DFT results

At the GGA-PBE level, TaHfC2 (P-6m2) shows a N(E) within ~0.2 eV of E_F of 0.286 states/eV per atom and a Fermi velocity averaged over the Fermi surface of 6.078 10⁵ m/s. According to LDA, ZrW2TiSi4 (Pmm2) (at 4 GPa) has a N(E) within ~0.2 eV of E_F of 0.372 states/eV per atom.